| compound | symmetry | system | method | remark | formation energy with Fermi level in mid gap [eV] |
|---|---|---|---|---|---|
| orthorhombic BaSi2O2N2 | Pbcn | vanadium incorporated on the silicon sublattice, at the chemical potential limit most favorable to the defect | r²SCAN with HSE06 band edges | - | 1.39 |
| trigonal BaZnO2 (barium zinc oxide) | P3121 | chlorine incorporated on the oxygen sublattice, at the chemical potential limit most favorable to the defect | r²SCAN with HSE06 band edges | further charges may be stable | 0.87 |